Calculated properties

According to TASK, CuAu-type InGaAs2 has a calculated direct gap Eg,dir of 0.854 eV. In experiments on Ga0.5In0.5As (alloy, F-43m), the band gap is 0.75 eV.

At the rev-vdW-DF2 level, ZrAuAl (F-43m) (remark: without LO-TO splitting) shows an ω_max(Γ) of 254 1/cm.

At the DFT (LDA) level, TiAs2S6 (R3) shows a lowest zone-centre optic mode frequency (negative when imaginary) of 86.40 1/cm.

According to DFT-PBEsol, InAlNSb (P3m1) has a calculated bandgap of 0.00 eV.

At the MS1 level, In3GaNAs3 (R3m) shows a formation energy of 0.09 eV per atom.

At the EAM (force field) level, Ni2Cu3Al3 (P-62m) shows a Hill-averaged shear modulus GH of 16.83 GPa, a VRH Young's modulus of 47.50 GPa, a C11 of 99.13 GPa, a C12 of 88.16 GPa, a C13 of 73.44 GPa and a C33 of 133.2 GPa.

According to hybrid DFT (HSE06), CaMg5P4 (P-3m1) (+1.6% biaxial strain in the (0001) plane) has a lowest zone-centre optic mode frequency (negative when imaginary) of 86.08 1/cm.

At the MACE-MPA-0+D3(BJ) (machine-learned potential) level, In5SnBiSb2Te (P1) shows a formation energy of -0.03 eV per atom.